Computed values

According to GGA-PBEsol, Cd2SeTe (P2) (remark: doubtful: the gap is so narrow that the bands may be crossed or inverted) has a theoretical band gap of 0.10 eV.
According to PBE+D3(BJ), MgI2 (R-3m, rhombohedral) (-2.4% biaxial strain in the (0001) plane) has a lowest optical phonon at the zone centre (negative if imaginary) of 66.20 cm⁻¹.